DFT (r2SCAN) run on half-Heusler SnPtTh finished: largest electro-optic tensor element rij = 1.58 pm/V, max. electro-optic FOM (n³r) = 162 pm/V, max. EO figure of merit n³r/εr (εr parallel to the field) = 6.64 pm/V, optical refractive index = 4.68
r²SCAN+rVV10 run on Zn2MgTe3 (Cc, monoclinic) finished: rms vibrational amplitude of magnesium along a single axis at T = 298 K = 0.133 Å, rms vibrational amplitude of zinc along a single axis at T = 298 K = 0.131 Å, rms vibrational amplitude of tellurium along a single axis at T = 298 K = 0.115 Å
DFT (r2SCAN) run on Bi2GdO4Br (P4/mmm, tetragonal), temperature: 300 K finished: ω at 50% κph accumulation = 55 cm⁻¹, ω at 90% κph accumulation = 278 cm⁻¹
r²SCAN+U run on TiGeMoO6 (P-31c, trigonal), temperature: 600 K finished: ω at 50% κph accumulation = 90 cm⁻¹, ω at 90% κph accumulation = 251 cm⁻¹
DFT (r2SCAN) run on Sr3P14 (P21/c, monoclinic), temperature: 300 K finished: third-order anharmonic force in classically sampled thermal configurations as a percent of the harmonic force = 17, percentage of the inverse lifetime of heat-carrying phonons due to four-phonon collisions = 13, percentage of lattice thermal conductivity from wave-like tunnelling = 30
hybrid DFT (HSE06) run on SnZrO3 (R-3, rhombohedral), O 1s core electrons finished: electron binding energy with the valence band edge Ev taken as zero = 528.54 eV
r²SCAN + SOC run on PtFeZr2Sb2 (I-42d, tetragonal) (remark: The undoped crystal's own electrons and holes change the coefficient by 10 μV/K or more up to 10¹⁸ per cm³ at 900 K, and the second set's often at heavier doping and lower temperature too. Those values hang on the gap, and on giving electrons and holes the same relaxation time. HSE06 gives these bands a gap of 1.54 eV) finished: Seebeck coefficient S (undoped, DOS scattering, 600 K) = 34 μV/K, Seebeck coefficient S (undoped, DOS scattering, 900 K) = -28 μV/K
DFT (r2SCAN) run on Ba(SCN)2 (C2/c) finished: calculated direct band gap = 4.38 eV
HSE06 + SOC run on ZrTe3 (zirconium tritelluride) (P21/m, monoclinic), free holes finished: S (600 K, doping 1e+18 cm⁻³) = -40 μV/K, S (600 K, doping 1e+19 cm⁻³) = -41 μV/K, S (600 K, doping 1e+20 cm⁻³) = -43 μV/K, S (600 K, doping 1e+21 cm⁻³) = -59 μV/K
r²SCAN+rVV10 run on SiTe2 (silicon ditelluride) (I-42d, tetragonal) finished: phonon free energy Fph(50 K) = 30 meV per atom, phonon free energy Fph(100 K) = 23 meV per atom, phonon free energy Fph(200 K) = -2 meV per atom, phonon free energy Fph(298 K) = -38 meV per atom, phonon free energy Fph(600 K) = -190 meV per atom, phonon free energy Fph(1000 K) = -450 meV per atom
DFT (r2SCAN) run on O3-NaVS2 (R-3m) finished: shortest V–S bond length = 2.47 Å, shortest Na–S bond length = 2.82 Å
DFT (r2SCAN) run on GaK3O3 (C2/m, monoclinic) finished: phonon free energy Fph(50 K) = 45 meV per atom, phonon free energy Fph(100 K) = 42 meV per atom, phonon free energy Fph(200 K) = 26 meV per atom, phonon free energy Fph(298 K) = 1 meV per atom, phonon free energy Fph(600 K) = -117 meV per atom, phonon free energy Fph(1000 K) = -330 meV per atom